- 2×2 adatom structure of clean Si(111), neutral Sb atom on Si's site, 1.54 nm² simulation cell: RPBE//r2SCAN+rVV10 (remark: r2SCAN+rVV10 missed its lab check) segregation energy from the sixth atomic layer to an adatom's place (negative if favourable) -1.62 eV, segregation energy from the sixth atomic layer to the top atomic layer (a site that bears an adatom) (negative if favourable) -1.01 eV, segregation energy from the sixth atomic layer to the top atomic layer (a threefold site) (negative if favourable) -1.56 eV, segregation energy from the sixth atomic layer to the second atomic layer (negative if favourable) -0.67 eV, segregation energy from the sixth atomic layer to the third atomic layer (negative if favourable) -0.36 eV
- clean Si(111)-2×2 with adatoms, neutral Sn atom on Si's site, 1.54 nm² cell: r2SCAN+rVV10 (remark: this method missed its lab check) segregation energy from the sixth atomic layer to an adatom's place (negative if favourable) -1.15 eV, segregation energy from the sixth atomic layer to the top atomic layer (a site that bears an adatom) (negative if favourable) -0.63 eV, segregation energy from the sixth atomic layer to the top atomic layer (a threefold site) (negative if favourable) -0.68 eV, segregation energy from the sixth atomic layer to the second atomic layer (negative if favourable) -0.42 eV, segregation energy from the sixth atomic layer to the third atomic layer (negative if favourable) -0.19 eV
- clean Ge(111)-2×2 with adatoms, neutral B atom on Ge's site, 1.66 nm² cell: r2SCAN+rVV10 (remark: this method missed its lab check) segregation energy from the sixth atomic layer to an adatom's place (negative if favourable) 1.22 eV, segregation energy from the sixth atomic layer to the top atomic layer (a site that bears an adatom) (negative if favourable) 0.78 eV, segregation energy from the sixth atomic layer to the top atomic layer (a threefold site) (negative if favourable) 0.24 eV, segregation energy from the sixth atomic layer to the second atomic layer (negative if favourable) -0.22 eV, segregation energy from the sixth atomic layer to the third atomic layer (negative if favourable) -0.18 eV
- clean Si(111)-2×2 with adatoms, neutral In atom on Si's site, 1.54 nm² cell: rev-vdW-DF2//r2SCAN+rVV10 (remark: r2SCAN+rVV10 missed its lab check; the reference has a trapped carrier, so it depends on that one's depth) segregation energy from the sixth atomic layer to an adatom's place (negative if favourable) -1.96 eV, segregation energy from the sixth atomic layer to the top atomic layer (a site that bears an adatom) (negative if favourable) -1.16 eV, segregation energy from the sixth atomic layer to the top atomic layer (a threefold site) (negative if favourable) -0.82 eV, segregation energy from the sixth atomic layer to the second atomic layer (negative if favourable) -0.63 eV, segregation energy from the sixth atomic layer to the third atomic layer (negative if favourable) -0.47 eV
- AlN(0001̄)-(2×2)-Al_ad, clean surface, neutral Ga atom on Al's site, 1.00 nm² simulation cell: HSE06-D3(BJ)//r2SCAN+rVV10 (remark: r2SCAN+rVV10 missed its lab check) segregation energy from the sixth atomic layer to an adatom's place (negative if favourable) -0.37 eV, segregation energy from the sixth atomic layer to the second atomic layer (negative if favourable) -0.15 eV, segregation energy from the sixth atomic layer to the fourth atomic layer (negative if favourable) 0.00 eV
- H-covered AlN(0001)-2×2 with N adatoms, neutral P atom on N's site, computational cell spanning 1.00 nm^2: r2SCAN+rVV10 (remark: this method missed its lab check) segregation energy from the sixth atomic layer to an adatom's place (negative if favourable) -3.59 eV, segregation energy from the sixth atomic layer to the second atomic layer (negative if favourable) -4.11 eV, segregation energy from the sixth atomic layer to the fourth atomic layer (negative if favourable) -0.33 eV
- 2×2 adatom structure of clean Si(111), neutral C atom on Si's site, 1.54 nm² simulation cell: RPBE//r2SCAN+rVV10 (remark: r2SCAN+rVV10 missed its lab check) segregation energy from the sixth atomic layer to an adatom's place (negative if favourable) 1.35 eV, segregation energy from the sixth atomic layer to the top atomic layer (a site that bears an adatom) (negative if favourable) 0.76 eV, segregation energy from the sixth atomic layer to the top atomic layer (a threefold site) (negative if favourable) -0.56 eV, segregation energy from the sixth atomic layer to the second atomic layer (negative if favourable) -0.21 eV, segregation energy from the sixth atomic layer to the third atomic layer (negative if favourable) -0.26 eV
- GaN(0001̄)-(2×2)-Ga_ad, clean surface, neutral In atom on Ga's site, 1.05 nm² simulation cell: HSE06-D3(BJ)//r2SCAN+rVV10 (remark: r2SCAN+rVV10 missed its lab check) segregation energy from the sixth atomic layer to an adatom's place (negative if favourable) -0.88 eV, segregation energy from the sixth atomic layer to the second atomic layer (negative if favourable) -1.13 eV, segregation energy from the sixth atomic layer to the fourth atomic layer (negative if favourable) -0.05 eV